Computed values

According to LDA on r2SCAN+rVV10 geometries, a short-circuited TiN(111)/ZrO2(001)/TiN(111) capacitor with a polar Pca2_1 film and Ti-terminated electrodes (8 cation planes thick, rock-salt TiN strained to fit the film, abrupt single-domain model, polarization counted from cubic fluorite, with 1/2 O removed for each outermost cation at its top interface, polarized away from the top interface) (remark: not checked against measurements; includes any change in the interface's reconstruction) has an energy change from the stoichiometric interface (relative to O2 at 0 K, uncorrected) of 5.63 eV per O removed.